[HSE] Zn4Zr3Si2 (space group P-62m, No. 189): elastic stiffness constant C33 = 179.1 GPa, elastic stiffness constant C44 = 103.1 GPa, VRH Poisson's ratio = 0.332, speed of sound (longitudinal, polycrystalline) = 5.299 km/s, transverse sound velocity vt of the polycrystalline aggregate = 2.656 km/s, Debye temperature from elastic wave velocities = 347.6 K
[GGA-PBEsol] Sn3ZnIr4Ca2 (space group P-4m2, No. 115): elastic stiffness constant C33 = 180.1 GPa, elastic stiffness constant C44 = 25.95 GPa, VRH Poisson's ratio = 0.400, speed of sound (longitudinal, polycrystalline) = 3.856 km/s, transverse sound velocity vt of the polycrystalline aggregate = 1.573 km/s, Debye temperature from elastic wave velocities = 194.6 K
[GGA-PBEsol] CuMgBa6 (space group I4/mmm, No. 139): elastic stiffness constant C33 = 20.92 GPa, elastic stiffness constant C44 = 9.24 GPa, VRH Poisson's ratio = 0.223, speed of sound (longitudinal, polycrystalline) = 2.402 km/s, transverse sound velocity vt of the polycrystalline aggregate = 1.435 km/s, Debye temperature from elastic wave velocities = 132.2 K
[HISS] KHCl2 (space group R-3m, No. 166): elastic stiffness constant C33 = 24.17 GPa, elastic stiffness constant C44 = 1.41 GPa, VRH Poisson's ratio = 0.406, speed of sound (longitudinal, polycrystalline) = 3.174 km/s, transverse sound velocity vt of the polycrystalline aggregate = 1.262 km/s, Debye temperature from elastic wave velocities = 135.5 K
[GGA-PBEsol] Ni4BPb (space group P4/mmm, No. 123): elastic stiffness constant C33 = 250.6 GPa, elastic stiffness constant C44 = 33.26 GPa, VRH Poisson's ratio = 0.364, speed of sound (longitudinal, polycrystalline) = 4.752 km/s, transverse sound velocity vt of the polycrystalline aggregate = 2.198 km/s, Debye temperature from elastic wave velocities = 316.1 K
[HSE] MoReP2 (space group P6_3/mmc, No. 194): elastic stiffness constant C33 = 541.7 GPa, elastic stiffness constant C44 = 211.5 GPa, VRH Poisson's ratio = 0.266, speed of sound (longitudinal, polycrystalline) = 6.718 km/s, transverse sound velocity vt of the polycrystalline aggregate = 3.795 km/s, Debye temperature from elastic wave velocities = 521.9 K
[r²SCAN] MgTaAu6 (space group P4/mmm): elastic stiffness constant C33 = 163.7 GPa, elastic stiffness constant C44 = 41.89 GPa, VRH Poisson's ratio = 0.421
[GGA-PBEsol] La4Al3 (space group R-3): elastic stiffness constant C33 = 101.0 GPa, elastic stiffness constant C44 = 12.05 GPa, VRH Poisson's ratio = 0.343, speed of sound (longitudinal, polycrystalline) = 3.639 km/s, transverse sound velocity vt of the polycrystalline aggregate = 1.777 km/s, Debye temperature from elastic wave velocities = 198.0 K
[r²SCAN] Sr2BiI (space group P4/mmm), on the lattice of Ca2BiI: elastic stiffness constant C33 = 160.8 GPa, elastic stiffness constant C44 = 10.79 GPa, VRH Poisson's ratio = 0.305
[HSE] Fr2HfH6 (space group P-3m1): elastic stiffness constant C33 = 14.26 GPa, elastic stiffness constant C44 = 7.25 GPa, VRH Poisson's ratio = 0.241, speed of sound (longitudinal, polycrystalline) = 1.962 km/s, transverse sound velocity vt of the polycrystalline aggregate = 1.145 km/s, Debye temperature from elastic wave velocities = 136.7 K
[r²SCAN] Sr3B2O6 (space group R-3c, No. 167): elastic stiffness constant C33 = 79.86 GPa, elastic stiffness constant C44 = 15.83 GPa, VRH Poisson's ratio = 0.339, speed of sound (longitudinal, polycrystalline) = 5.374 km/s, transverse sound velocity vt of the polycrystalline aggregate = 2.654 km/s, Debye temperature from elastic wave velocities = 372.2 K
[r²SCAN] IrCoGeSi3 (space group R3m, No. 160): elastic stiffness constant C33 = 216.9 GPa, elastic stiffness constant C44 = 77.48 GPa, VRH Poisson's ratio = 0.343, speed of sound (longitudinal, polycrystalline) = 5.576 km/s, transverse sound velocity vt of the polycrystalline aggregate = 2.728 km/s, Debye temperature from elastic wave velocities = 375.1 K